Computed values

Task: estimate the ωB97X-D3(BJ) result for the reactant complex of the gas-phase reaction Ru(cymene) + Si(OH)3(Si(OH)3) → Ru(Si(OH)3)2(cymene) (triplet; second reactant: a molecular model of an oxygen vacancy, which is an Si-Si bond; surface modeled: silica; cymene: p-cymene).
Answer: interatomic distance for the Si–Si bond that undergoes cleavage 2.32 Å, Mayer index for the Si–Si bond that undergoes scission 0.87, Ru–Si bond length (shorter bond formed by the reaction) 3.01 Å, Mayer bond order of the shorter Ru-Si bond formed in the reaction 0.09, internuclear distance R(Ru–Si) for the longer bond formed on going from reactants to products 3.52 Å and Mayer bond order (MBO) of the longer Ru–Si bond made in the reaction 0.05

Task: estimate the harmonic transition-state theory on RPBE//rev-vdW-DF2 result for BH3* → BH2* + H* on acac-precovered Rh(111) (1.9 acac/nm²) (1.57 nm² cell, acac: acetylacetonate) (remark: any barrier to entering the layer is left out).
Answer: log10(reaction probability per collision from the gas) at 300 °C, site blocking by the layer ignored 0.0

Q: What does r²SCAN give for an In atom (bonded to 5 O and 1 H; to 5 O without the defect; 2.33 Å from the defect) at an O vacancy holding two H (charge 0; as two H on metals; the missing O was bonded to 1 In and 2 Ga; nearest metals Ga at 2.0 Å, In at 2.0 Å, Ga at 2.4 Å, Ga at 3.0 Å and Ga at 3.2 Å) in amorphous indium-gallium oxide (1:5 In:Ga) (remark: not checked against measurements; a learned potential made the glass; with the core hole its sign may differ)?
A: The initial-state In 1s core-level binding energy shift relative to the In average in the defect-free film is 0.17 eV and the In 1s binding energy shift in the initial-state approximation, relative to the same atom without the defect is -0.02 eV.

Q: What does DD-PBE0 on HSE06 geometries give for Au on Ge's site in rutile GeO2 (space group P42/mnm) (charge -1, spin 1, about D2h symmetry, nucleus: Ge with 6 O at 1.81 to 1.92 Å, 3.47 Å from the atom with the most spin, mean of 4 alike)?
A: The C_Q(⁷³Ge) is 31.9 MHz and the local spin population from Voronoi analysis is 0.003 electrons.

Task: estimate the RPBE//r2SCAN+rVV10 result for the etch step (*O)SiF3 + Cl(g) → *O• + SiClF3(g) (Cl• breaking the last Si-O back bond, from the Si side; once the site has reacted with 2 HF) on amorphous SiO2 surface with an F coverage of 4.1 nm⁻² (Si site, starting bonds (Å): F 1.56, F 1.57, F 1.57, O 1.60, cell 1.45 nm²) (remark: r2SCAN+rVV10 missed its lab check on barriers; one patch of a glass that a learned potential made; one site of one small amorphous model; semilocal DFT tends to lower or remove radicals' barriers; the surface is metastable, as it has a lower form; without the halogen atom's spin-orbit coupling).
Answer: energy of the transition state relative to the isolated reactants 1.39 eV

Task: estimate the RPBE//rev-vdW-DF2 result for the reaction Hf(CH3O)(MeCp)(CH3)* → Hf(MeCp)(CH3)* + CH3O* on Si-terminated HfSi(210) (axes b < c < a).
Answer: activation energy (E_a) relative to the adsorbed reactant state 1.34 eV

Q: What does LDA give for P21/c Hf0.5Zr0.5O2 with 3.12% of the cations replaced by Ba and 3.12% by W (no applied stress, one SQS realization with cell contents Hf15Zr15BaWO64)?
A: The tr(ε^S)/3 (static, relative) is 19.7, the lowest principal low-frequency permittivity at constant strain, electronic plus ionic is 16.1, the intermediate principal static dielectric constant (strain-clamped) is 20.7 and the maximum principal static dielectric constant, strain-clamped is 22.5.

Task: estimate the r2SCAN on HSE06 geometries result for La on Hf's site next to W on Hf's site in monoclinic HfO2 (space group P21/c) (charge 0, spin 1/2, about C1 symmetry, nucleus: O with 1 W at 1.93 Å, 1 Hf at 2.09 Å and 1 La at 2.44 Å, 1.93 Å from the atom with the most spin).
Answer: ¹⁷O quadrupolar coupling constant C_Q -3.18 MHz and local spin population from Voronoi analysis 0.058 electrons